First-principles data

| Formula | Symmetry | Case | Method | Four-phonon scattering fraction for heat-carrying modes at 200 K from the Boltzmann transport equation with r2SCAN [%] | MFP below which phonons contribute 50% of κ_lat at 200 K (r²SCAN, BTE) [nm] |
|---|---|---|---|---|---|
| Cs3SrBr5 | C2/c | temperature: 200 | r2SCAN+rVV10 | 13 | 10.8 |